Compound & Symmetry & Case & Functional & Remark & Result \\
\hline
tetragonal NaSrHg & I4/mmm, tetragonal & - & r2SCAN+rVV10, with independent particles & - & k$_{film}$(365 nm) 1.73; 365 nm refractive index (RI) of the film 0.37 \\
Ba10Bi4O3 & I4/mmm & - & Meep, on r2SCAN+rVV10 & - & wire-grid polarizer extinction ratio at 365 nm 21.5 dB; wire-grid transmission for the passed polarisation at 365 nm 66 % \\
rhombohedral SrCaCd$_2$O$_4$ & R$\bar{3}$m, rhombohedral & - & r2SCAN with independent particles and HSE06's gap, at 589 nm & - & refractive-index anisotropy Δn at 589 nm (when below the direct energy gap) 0.035; n at 589 nm (for ħω < direct E$_g$) 2.06 \\
tetragonal Al$_4$Sb$_3$As & I$\bar{4}$2m, tetragonal & - & r2SCAN & - & heat of formation -0.34 eV atom⁻¹ \\
monoclinic Hg$_2$CdS$_3$ & Cc, monoclinic & temperature: 300 & HSE06 & - & HSE06 κ$_{ph}$(300 K) along the crystallographic c axis from the Peierls–Boltzmann equation 1.24 W/(m K) \\
ThAuAl2 & Cmcm & - & r2SCAN & - & heat of formation -0.56 eV atom⁻¹ \\
tetragonal La$_2$SbO & P4/nmm, tetragonal & - & r2SCAN & - & mass density 6.64 g/cc; crystal binding energy relative to isolated atoms 5.64 eV atom⁻¹; DOS(E$_F$) 0.53 per eV per atom \\
ZrVO4 & P2/c & temperature: 600, mass of: Zr, mass: 31.0 & Boltzmann equation in r2SCAN+U, with Zr's mass set to 31 & without scattering by spins & κ$_{lat}$,b(600 K) from r²SCAN+U BTE calculations with the mass of one atomic species changed 4.08 W/(m K); c-axis lattice thermal conductivity at 600 K from the Boltzmann transport equation in r2SCAN+U with the atomic mass of one element modified 6.21 W/(m K) \\
trigonal Sr$_2$CaO$_3$ & P$\bar{3}$m1, trigonal & - & r2SCAN with the gap of HSE06, with independent particles & - & k$_{film}$(532 nm) 0.00; 532 nm refractive index (RI) of the film 1.86 \\
GaTe & R-3m & - & HSE06+D3 & - & net magnetic moment μ 0.00 μ_B/atom \\
triclinic Hf$_3$ZrO$_8$ & P1, triclinic & - & HSE06 & - & calculated minimum direct band gap 5.57 eV; calculated E$_g$ (with SOC) 5.51 eV \\
cubic PtGeTe & P2$_1$3, cubic & - & strained cells' levels (r2SCAN, without spin-orbit coupling) & - & CBM deformation potential E$_{def}$ 4.0 eV \\